## trigonal Pt3ZrTeSe7 (P3m1, no. 156), point defect Zr_i^0, pure-element reservoirs, 36-atom supercell
r2SCAN+SOC results
remark: doubtful: it includes the strain energy of another functional's geometry
formation energy E_f: -1.34 eV

## hexagonal NbW3S6Se2 (P-6m2, no. 187), point defect W_i^0, pure-element reservoirs, 36-atom supercell
HSE06 hybrid DFT results
remark: doubtful: it includes the strain energy of another functional's geometry
formation energy E_f: 1.95 eV

## monoclinic HPbOI (C2/m, no. 12), point defect F_i^0, pure-element reservoirs, 32-atom supercell
mBEEF results
remark: doubtful: it includes the strain energy of another functional's geometry
formation energy E_f: -1.12 eV

## rhombohedral MgHfO3 (R-3, no. 148), point defect Hf_i^0, pure-element reservoirs, 40-atom supercell
DFT (PBEsol) results
formation energy E_f: 6.00 eV

## cubic NbIr7 (Fm-3m, no. 225), point defect V_Ir^0 (next to 12 Ir), 32-atom supercell, Ir-rich conditions
PET-OMAD-S (machine-learned potential) results
formation energy E_f: 1.88 eV

## Ca5Si2Bi (Fmmm), neutral Ca interstitial, 32-atom cell, from the pure elements
HSE06 hybrid DFT results
remark: doubtful: it includes the strain energy of another functional's geometry
formation energy E_f: 2.98 eV

## monoclinic RbScCr2O8 (C2/m, no. 12), point defect Cr_i^0, pure-element reservoirs, 36-atom supercell
HSE06 hybrid DFT results
remark: doubtful: the cell isn't fully relaxed
formation energy E_f: -1.61 eV

## La10Ge3As3 (P31m), neutral La vacancy (next to 3 As, 3 Ge and 8 La), 48-atom cell, from the pure elements
DFT-LDA results
remark: doubtful: it includes the strain energy of another functional's geometry
formation energy E_f: 1.71 eV

## tetragonal Sc4GeSe3 (I4/mmm, no. 139), point defect V_Se^0 (site 2 of 2), pure-element reservoirs, 32-atom supercell
r2SCAN+D3(BJ) results
formation energy E_f: 4.55 eV

## cubic Rb2PdH6 (Fm-3m, no. 225), point defect Rb_i^0, pure-element reservoirs, 36-atom supercell
r2SCAN+D3(BJ) results
formation energy E_f: 0.37 eV

## rhombohedral Sn2Ge2STe3 (R3m, no. 160), point defect V_Ge^0 (next to 3 S and 3 Te), pure-element reservoirs, 32-atom supercell
SevenNet-l3i5 (machine-learned potential) results
formation energy E_f: 0.36 eV

## Cs2PtCl4 (P4/mmm), neutral Cl vacancy, 28-atom cell, from the pure elements
r2SCAN meta-GGA results
formation energy E_f: 3.03 eV

## cubic ZrPdNiSn (F-43m, no. 216), point defect V_Zr^0, pure-element reservoirs, 32-atom supercell
SevenNet-0 (machine-learned potential) results
formation energy E_f: 2.03 eV

## orthorhombic Fe2Co2PtNi3 (Pmm2, no. 25), point defect V_Pt^0, pure-element reservoirs, 32-atom supercell
r2SCAN meta-GGA results
formation energy E_f: 2.45 eV

## hexagonal Zr5Pb3Sb (P63/mcm, no. 193), point defect Pb_Zr^0 (8-fold site), pure-element reservoirs, 36-atom supercell
rev-vdW-DF2 results
remark: doubtful: it includes the strain energy of another functional's geometry
formation energy E_f: 2.38 eV

## monoclinic SnGe3Si2N8 (C2/m, no. 12), point defect V_N^0 (next to 1 Ge, 2 Si and 1 Sn), pure-element reservoirs, 28-atom supercell
HSE06 hybrid DFT results
remark: doubtful: it includes the strain energy of another functional's geometry
formation energy E_f: 2.70 eV

## IrPt7 (Fm-3m), neutral Pt vacancy (next to 12 Pt), 32-atom cell, Pt-rich
HSE06 hybrid DFT results
remark: doubtful: it includes the strain energy of another functional's geometry
formation energy E_f: 0.44 eV

## Ca2ZrPd9 (P4/mmm), neutral Pd interstitial, 24-atom cell, from the pure elements
r2SCAN+SOC results
remark: doubtful: it includes the strain energy of another functional's geometry
formation energy E_f: 2.07 eV

## orthorhombic Ga3BP4 (Amm2, no. 38), point defect P_i^0, pure-element reservoirs, 32-atom supercell
SOGGA results
remark: doubtful: it includes the strain energy of another functional's geometry
formation energy E_f: 0.61 eV

## monoclinic Zr4GeP2 (P21/m, no. 11), point defect V_Zr^0 (next to 4 P), pure-element reservoirs, 28-atom supercell
DFT (PBEsol) results
formation energy E_f: 3.52 eV

## cubic Ca2AgIn (Fm-3m, no. 225), point defect In_Ag^0, pure-element reservoirs, 32-atom supercell
HSE06 hybrid DFT results
remark: doubtful: it includes the strain energy of another functional's geometry
formation energy E_f: -0.49 eV

## CaPt3Cu2 (P6/mmm), neutral Ca interstitial, 36-atom cell, from the pure elements
WC results
remark: doubtful: it includes the strain energy of another functional's geometry
formation energy E_f: -0.60 eV

## tetragonal La2AgAl7 (P4mm, no. 99), point defect V_Ag^0, pure-element reservoirs, 40-atom supercell
SCAN+rVV10 results
remark: doubtful: it includes the strain energy of another functional's geometry
formation energy E_f: 1.59 eV

## tetragonal Ti2TaSn (P42/mmc, no. 131), point defect V_Ti^0, pure-element reservoirs, 32-atom supercell
DFT (PBEsol) results
formation energy E_f: 1.93 eV

## tetragonal SrPd2SiAs (I4mm, no. 107), point defect V_As^0, pure-element reservoirs, 25-atom supercell
HSE06 hybrid DFT results
remark: doubtful: it includes the strain energy of another functional's geometry
formation energy E_f: 2.04 eV

## orthorhombic Ta2W3Mo3 (Pmm2, no. 25), point defect V_Ta^0 (next to 4 Mo, 4 Ta and 6 W), pure-element reservoirs, 32-atom supercell
DFT (PBEsol) results
formation energy E_f: 4.37 eV

## triclinic In7P4Sb3 (P1, no. 1), point defect V_Sb^0 (site 1 of 3), pure-element reservoirs, 28-atom supercell
DFT-LDA results
remark: doubtful: it includes the strain energy of another functional's geometry
formation energy E_f: 2.30 eV

## orthorhombic InB3P2As2 (Amm2, no. 38), point defect P_As^0, pure-element reservoirs, 72-atom supercell
HSE06 hybrid DFT results
remark: doubtful: it includes the strain energy of another functional's geometry
formation energy E_f: -0.44 eV

## UCu2As2 (P-3m1), neutral Cu vacancy, 30-atom cell, from the pure elements
HSE06 hybrid DFT results
remark: doubtful: it includes the strain energy of another functional's geometry
formation energy E_f: 0.83 eV

## triclinic Si3Ge2Sn (P1, no. 1), point defect V_Ge^0 (next to 2 Ge and 2 Si), pure-element reservoirs, 48-atom supercell
WC results
remark: doubtful: it includes the strain energy of another functional's geometry
formation energy E_f: 0.75 eV

## Rh2Ga5 (P-1), neutral Rh vacancy, 28-atom cell, Ga-rich
DFT (PBEsol) results
formation energy E_f: 0.39 eV

## Mg3Ir2PtIn3 (P-62m), neutral Pt-on-Ir antisite, 27-atom cell, from the pure elements
r2SCAN+SOC results
remark: doubtful: it includes the strain energy of another functional's geometry
formation energy E_f: -0.83 eV